Computed values

## InSn2I5 in I4/mcm, (001) surface
r2SCAN+rVV10 results
ionization energy: 5.84 eV

## (001)-oriented PbY2Te4 surface in P2/m, #10
DFT-r2SCAN results
ionization energy: 4.59 eV

## (110)-oriented Ca3Ga4O9 surface in Cmm2, #35
DFT-r2SCAN results
ionization energy: 5.89 eV

## (11-20)-oriented GaAlSb2 surface in R3m, #160
r2SCAN+rVV10 results
ionization energy: 4.89 eV

## (110)-oriented Rb2ThMo3O12 surface in C2/c, #15
DFT-r2SCAN results
ionization energy: 6.09 eV

## (011)-oriented RbNa2NbO4 surface in P2_1/m, #11
DFT-r2SCAN results
ionization energy: 4.57 eV

## CsTmS2 in R-3m, (10-14) surface
r2SCAN+rVV10 results
remark: 4f levels left out
ionization energy: 4.48 eV

## (21-31)-oriented In3GaO6 surface in R-3, #148
DFT-r2SCAN results
ionization energy: 6.20 eV

## (30-1)-oriented Mg2Ge2As3P surface in C2, #5
DFT-r2SCAN results
ionization energy: 5.31 eV

## KLiS in P4/nmm, (001) surface
DFT-r2SCAN results
ionization energy: 2.81 eV

## (0001)-oriented Sn2Sb2Te5 surface in P-3m1, #164
DFT-r2SCAN results
ionization energy: 4.93 eV

## (101)-oriented sodium orthoplumbate surface in P-1, #2
DFT-r2SCAN results
ionization energy: 4.75 eV

## (100)-oriented K2CdO2 surface in Pbcn, #60
DFT-r2SCAN results
ionization energy: 2.99 eV

## CaC2-III in C2/m, (111) surface
DFT-r2SCAN results
ionization energy: 5.37 eV

## (010)-oriented MgAl2SiN4 surface in Pmn2_1, #31
r2SCAN+rVV10 results
ionization energy: 5.07 eV

## (01-11)-oriented Ho2O2Se surface in P-3m1, #164
r2SCAN+rVV10 results
remark: 4f levels left out
ionization energy: 4.98 eV